DFT results

With r²SCAN+rVV10, we obtain for the reaction O-H* + AlMe2(OiPr) → O-AlMe(OiPr)* + CH4 (first ligand exchange) on OH-terminated anatase TiO2(001) with 4.7 terminal OH groups per nm² (surface cell area 1.28 nm²) an Al-O bond length of the newly formed bond in the product of 1.84 angstrom.